zircon (ZrSiO4), Ti_Si by r2SCAN with HSE06 band edges (remark: less sure for a partly filled d or f shell; the host's gap may be too narrow; this method missed its lab check) => transition level above valence band (0/-1) 5.57 eV, transition level below conduction band (0/-1) 0.88 eV
a bilayer of ZrSSe (Se-Zr-S from the bottom) on HfSe2 in AbC AbC stacking, sites lettered from the bottom, anions in capitals, strained to a common lattice by r2SCAN+rVV10 (remark: not checked against measurements) => valence band maximum relative to the vacuum above (at Γ) -5.858 eV, share of the valence band maximum on layer 1 from the bottom 99 %, share of the valence band maximum on layer 2 from the bottom 1 %, conduction band minimum relative to the vacuum above (at M) -5.139 eV, share of the conduction band minimum on layer 1 from the bottom 4 %, share of the conduction band minimum on layer 2 from the bottom 96 %
In-Ga-Zn oxide (amorphous, 10:1:1 metal atomic ratio), O atom (bonded to 2 In and 1 Ga; 2.55 Å from the defect) at an O vacancy holding one H (charge +1; as H on metal; the missing O was bonded to 1 In, 1 Ga and 1 Zn; nearest metals Ga at 1.8 Å, Zn at 2.0 Å, In at 2.2 Å, In at 3.3 Å and In at 3.7 Å) by HSE06 on r2SCAN geometries (remark: such values missed their lab check; a learned potential made the glass; the structure isn't a minimum in HSE06) => quadrupole coupling C_Q of ¹⁷O 5.01 MHz
hexagonal La2O3 (P-3m1), Cu on La's site, net spin 0 μB at charge 0 and 1 μB at charge -1 by HISS (remark: it has rearranged away from the named sites) => mass-weighted displacement ΔQ between the charge states (0/-1) 2.56 amu^½ Å, largest displacement of an atom between the charge states (0/-1) 0.29 Å
monoclinic hafnium oxide (No. 14), nearest-neighbor In_Hf–Mg_Hf pair, in its lowest form at each charge by r²SCAN (remark: the pair may not be bound; its two charges lie on unlike sites or axes; not checked against measurements) => transition level above valence band (-1/-3) 0.88 eV, pressure coefficient of the transition level's height above the valence band (-1/-3) 13 meV/GPa, pressure coefficient of the transition level's depth below the conduction band (-1/-3) -7 meV/GPa
bare (0001) β-Si3N4, N atom (in C2H8NSi; bonded to 2 C and Si, and to Si of the surface) of reacted SiH3(NMe2) (split into C2H8NSi (on N and Si) and H (on Si)), coverage 0.67 per nm² by r2SCAN ΔSCF on r2SCAN+rVV10 geometries (remark: its lab check passed, but had no case like this; the surface is metastable, as it has a lower form; other products may be lower) => core-level N 1s binding energy (from the vacuum level of the adsorbate-free surface, calibrated to one measured line) 406.21 eV, core-level N 1s binding-energy shift (relative to the substrate's own line) 3.57 eV, initial-state part of the N 1s shift (relative to the substrate's own line) 3.21 eV, final-state (screening) part of the N 1s shift (relative to the substrate's own line) 0.36 eV
CdTe (space group F-43m) doped with 4.5×10²⁰ cm⁻³ Na occupying 3.12% of the Cd sublattice, periodic array of neutral dopants, at the undoped r2SCAN+rVV10 lattice, no spin-orbit coupling by r²SCAN (remark: the same calculation in HSE06 missed its lab check) => rise of the absorption edge 0.289 eV, optical effective mass of the holes 0.651 m_e, unscreened plasma energy 0.978 eV
non-crystalline Ga2O3, reaction Ga-O + HBr → Ga-Br + H-O of one molecule with one Ga-O bond, at one 2.01 Å bond picked as typical, with the attacked Ga bonded to 6 O, and the leaving O to 3 Ga at angles of 107° and 131° to the bond, in the product by r2SCAN+rVV10 (remark: a learned potential made the glass; other bonds change too; the molecule falls apart with no barrier) => Bader charge of the attacked Ga 1.91 e, Bader charge of the leaving O -1.28 e, Bader charge of the molecule's Br -0.53 e, Bader charge of the transferred H 0.60 e
InAl3P4 (No. 215), Na_i, an ordered alloy, with the pure elements as reservoirs by HSE (remark: a lower state may be missing; not checked against measurements) => formation energy with Fermi level in mid gap 0.93 eV, most stable charge with Fermi level in mid gap 1 e, formation energy with Fermi level at valence band top (charge +1) -0.27 eV
4H-SiC (P63mc), Al on Si's site next to interstitial F, on the hexagonal site of Si, net spin 1 μB at charge -1 and 0 μB at charge -2 by DD-r2SCAN (remark: one charge is never the lowest (negative U); the pair isn't bound at some charges; such values missed their lab check) => vertical emission energy if radiative (electron capture at charge -1) 1.05 eV, vertical photoionization energy (hole release from charge -1) 2.45 eV
pyridine adsorbed on diamond(111), with one H on each top C atom, coverage 1.14 per nm², intact by r2SCAN+rVV10 (remark: not checked against measurements) => adsorption energy (negative if bound) -0.42 eV
(0001) surface of LaF3, ligand transfer F* + TiBr4 → Br* + TiFBr3, which hands Br to a top La atom (originally bonded to 9 F), 1.33 nm² cell by r2SCAN+rVV10 (remark: not checked against measurements; other bonds change too) => reaction energy (from the separated reactants to the separated products) -0.35 eV, reaction energy (from the separated reactants to the adsorbed products, before desorption) -1.70 eV, desorption energy of the gaseous product 1.35 eV
zinc-blende boron phosphide (No. 216), Nb_B by r2SCAN with HSE06 band edges (remark: a charge may not be stable; unreliable, as a larger cell changes the relaxation energy greatly) => relaxation energy (electron capture at charge +1) 0.44 eV, mean phonon energy (electron capture at charge +1) 25 meV
SiH3 adsorbed on Mo(321) precovered with 7.2 Br per nm², 1.11 nm² cell by rev-vdW-DF2 (remark: an adsorbed state may be short-lived) => net Bader charge on the adsorbate -0.46 e, work function change on adsorption 0.06 eV, highest harmonic wavenumber of the adsorbate 2097 cm-1
ligand-exchange pathway from SiH2I2 + SiCl(CH3)3 to SiH2ClI + SiI(CH3)3 in the gas phase by transition-state theory with Eckart tunneling on ωB97M-V//ωB97X-D3(BJ) (remark: not checked against measurements) => log10 of the rate constant in cm³ molecule⁻¹ s⁻¹ (100 °C, high-pressure limit) -38.1, log10 of the rate constant in cm³ molecule⁻¹ s⁻¹ (200 °C, high-pressure limit) -33.2, log10 of the rate constant in cm³ molecule⁻¹ s⁻¹ (300 °C, high-pressure limit) -30.0, log10 of the rate constant in cm³ molecule⁻¹ s⁻¹ (400 °C, high-pressure limit) -27.7
the reaction AlH(CH3)2* → Al(CH3)2* + H* on Al/Sc-terminated Al3Sc(111) precovered with 8.6 Cl per nm², 1.16 nm² cell by RPBE//rev-vdW-DF2 (remark: the layer rearranges into a higher form than its reference, and a lower one may exist; the saddle has no imaginary mode on a rigid slab; the top lies below the separated reactants or products) => reverse activation barrier from the separately adsorbed products 0.73 eV
bare Cu(110) slab, C atom (in C2H5; bonded to 2 H and C, and to 2 Cu of the surface) of the adsorbed product of the step ZnEt2 → ZnEt* + Et*, coverage 0.93 per nm² by r2SCAN on r2SCAN+rVV10 geometries (remark: the product may have lower forms) => Bader charge of C (ground state) -0.32 e, Bader charge of C (with the core hole, counting its charge) -1.14 e, adsorbate's gain of Bader electrons with the core hole (which overstates the charge transfer) 0.68
Si(100)(2×1) with 0.5 ML OH and 0.5 ML H paired on each dimer, with OH confined to one side of the row, surface Si atom (bonded to H and 2 Si, and to Sn of the adsorbate; 1.6 Å below the adsorbate-free surface's top heavy atom) beside reacted SnCl4 (split into Cl3Sn (on Si) and Cl (on Si)), coverage 0.85 per nm² by r2SCAN ΔSCF on r2SCAN+rVV10 geometries (remark: its lab check passed, but had no case like this; the surface is metastable, as it has a lower form; other products may be lower) => core-level Si 2p3/2 binding energy (from the vacuum level of the adsorbate-free surface, calibrated to one measured line) 104.18 eV, core-level Si 2p3/2 binding-energy shift (relative to the substrate's own line) 0.61 eV, initial-state part of the Si 2p3/2 shift (relative to the substrate's own line) 0.45 eV, final-state (screening) part of the Si 2p3/2 shift (relative to the substrate's own line) 0.16 eV
gas-phase abstraction Ta((CH3)3CN)(N(CH3)2)3 + CH3 → Ta(CH3C(CH2)(CH3)N)(N(CH3)2)3 + CH4 by ωB97M-V//ωB97X-D3(BJ) (remark: this method missed its lab check on transition metals' reaction enthalpies) => reaction enthalpy at 298 K -8.3 kJ/mol, Gibbs energy of reaction at 100 °C and 1 bar -12.5 kJ/mol, Gibbs energy of reaction at 200 °C and 1 bar -13.5 kJ/mol, Gibbs energy of reaction at 300 °C and 1 bar -14.5 kJ/mol, Gibbs energy of reaction at 400 °C and 1 bar -15.5 kJ/mol
BiSbTe3 (No. 10), B_Bi, an ordered alloy by r2SCAN+rVV10 => distance from the B atom to its nearest neighbour, Te (charge 0) 2.17 Å, displacement of the B atom from the lattice site (charge 0) 1.24 Å
Al2SiO5/GaN(0001), added Ge atom (bonded to 3 N at 2.02 to 2.06 Å; 0.6 Å into the GaN from the interface at the Ga face (0001) of GaN) at a Ga dangling bond (backed by three N) with Ge in place of the Ga (charge 0; 0.6 Å into the GaN from the interface at the Ga face (0001) of GaN) in a stack by PBEsol ΔSCF on HSE06 geometries (remark: atoms' shifts narrowly missed their lab check; one small model of the interface) => difference of the Ge 2p binding energy from that of gaseous GeH4 (the solid's counted from the valence band maximum of GaN, and the gas's from the vacuum level) -8.29 eV
Al(CH2CHCH2)Cl* → Al(CH2CHCH2)* + Cl* on the Al-terminated NiAl(100) surface by optB88-vdW//rev-vdW-DF2 (remark: the same calculation in rev-vdW-DF2 missed its lab check) => activation barrier from the adsorbed reactant 0.28 eV
intermediate in the gas-phase ligand-exchange reaction PtH3F3 + SiH4 → PtH4F2 + SiH3F, triplet, whose only reacting bonds are the old Pt-F and the new Si-F by ωB97X-D3(BJ) => Si-F distance (bond that the reaction forms) 1.65 Å, Si-F Mayer bond order (bond that the reaction forms) 0.87
bare C54-TiSi2(001), surface Ti atom (bonded to 8 Si, and to Br and Ti of the adsorbate; level with the adsorbate-free surface's top heavy atom; one of 2 alike) beside intact adsorbed TiBr4, coverage 0.64 per nm² by PBEsol ΔSCF on r2SCAN+rVV10 geometries (remark: its lab check passed, but had no case like this; the thin slab distorts; the surface is metastable, as it has a lower form; partly dissociated, with a bond stretched by over 18%) => core-level Ti 2p3/2 binding-energy shift (relative to the substrate's own line) 0.55 eV